Calculated properties

When SrMg2AuSn (I4mm, No. 107) is calculated with r²SCAN, the incompressibility is 50 GPa.
When Li5CoCl8 (Cmmm, No. 65) is calculated with r2SCAN+U, the density-of-states mass of conduction electrons is 8.7 m_e, the effective conduction band density of states (300 K) is 6.4e+20 cm^-3, the energy difference between the first and second conduction bands is 0.01 eV, the effective hole mass is 3.6 m_e, the mh* (DOS) is 6.3 m_e and the NV (300 K) is 3.9e+20 cm^-3.